DFT results

Calculations on ScAl2B6 (P6/mmm) with HSE06 yield a volume of 8.9 Å³/atom. With HSE06, we obtain for Hf3S8Sn (#3) a volume of 21.8 Å³/atom. Calculations on HfSe (#194) with SevenNet-l3i5 (machine-learned potential) yield a volume of 19.3 Å³/atom. With PET-OMat-S (machine-learned potential), we obtain for ordered Ba0.5Ca0.5N6 (#6) a volume of 15.3 Å³/atom.